DFT-r2SCAN predicts that amorphous Ta0.58Ti0.24Si0.18O2.29 (remark: a learned potential made the glass) has a static k value of 17.011.